Task: estimate the r2SCAN meta-GGA result for Ni3Ag2Ga [Cmmm, orthorhombic].
Answer: density 9.702 g/cm³, mean distance to the nearest neighbour 2.481 Å, lattice constant a 4.287 Å, lattice constant b 12.90 Å, lattice constant c 2.856 Å and mean distance from the Ag site to its 12 nearest neighbours 2.720 Å

Task: estimate the r2SCAN+D3(BJ) result for Ni2TeSe3 [C2/m].
Answer: density 7.038 g/cm³, mean distance to the nearest neighbour 2.411 Å, lattice constant a 10.03 Å, lattice constant b 7.226 Å, lattice constant c 8.009 Å and β of the conventional cell 128.4 °